First-principles data

compound	case	method	remark	result
the coincidence interface of RuAl(110) with Ti-terminated TiN(111)	matched at 13:21 surface cells, rotated by 11.3°, TiN strained by 1.7% and -1.2%	r2SCAN	this method missed its lab check; an idealized interface	work of adhesion 4.70 J/m²
bcc Mo(110) / L12 Ni3Si(111) junction	stack order bottom → top, 12:4 coincidence-lattice match, strained by at most 2.5%, twist angle 7° between consecutive crystals' close-packed rows	RPBE	the same calculation in r2SCAN missed its lab check; an idealized interface	work of adhesion (between the lower Mo and the upper Ni3Si) 3.62 J/m²
the C11b MoSi2(110) / 4 atomic planes of hcp Ti(0001) / C11b MoSi2(110) junction	listed from the bottom up, matched at 3:7:3 surface cells, strained by up to 0.6%, each crystal's close-packed rows turned from the last one's by 19° then 19°	PBEsol	the same calculation in r2SCAN missed its lab check; an idealized interface	work of adhesion (between the Ti and the upper MoSi2) 4.32 J/m²
the coincidence interface of Cu(111) with Al-terminated α-Al2O3(0001)	matched at 13:4 surface cells, rotated by 13.9°, Al2O3 strained by -4.2% and -4.2%	PBEsol	the same calculation in r2SCAN missed its lab check; an idealized interface; the partner is strained, as a thick film wouldn't be	work of adhesion 1.09 J/m²; work of separation (each face keeping its interfacial atoms) 1.77 J/m²
hcp Ru(0001) / 6 atomic planes of Ta-terminated anti-CdI2-type Ta2N(0001) / hcp Ru(0001) junction	bottom-up layer order, 9:7:9 surface meshes in the common cell, largest strain 0.2%, in-plane misorientation of close-packed rows 19° between layers 1 and 2 and 19° between layers 2 and 3	PBEsol	the same calculation in r2SCAN missed its lab check; an idealized interface	work of adhesion (between the Ta2N and the upper Ru) 5.74 J/m²
the bcc Mo(110) / CsCl-type OsAl(110) junction	listed from the bottom up, matched at 4:2 surface cells, strained by up to 2.6%, close-packed rows parallel	r2SCAN	this method missed its lab check; an idealized interface; it has moments that may be an artifact	work of adhesion (between the lower Mo and the upper OsAl) 5.86 J/m²
fcc Ag(111) / fcc Rh(111) interface	stack order bottom → top, 13:16 coincidence-lattice match, strained by at most 1.4%, twist angle 14° between consecutive crystals' close-packed rows	PBEsol	the same calculation in r2SCAN missed its lab check; an idealized interface	work of adhesion (between the lower Ag and the upper Rh) 2.53 J/m²
hcp Ru(0001) / Al-terminated Cmmm Al2Ti(001) junction	stack order bottom → top, 15:4 coincidence-lattice match, strained by at most 1.8%, twist angle 13° between consecutive crystals' close-packed rows	r2SCAN	this method missed its lab check; an idealized interface	work of adhesion (between the lower Ru and the upper Al2Ti) 4.05 J/m²